Simulation summary

Be15Pd2Li [P3m1]
functional: DFT (r2SCAN)
shear modulus of elasticity: 129 GPa
Young's modulus E: 291 GPa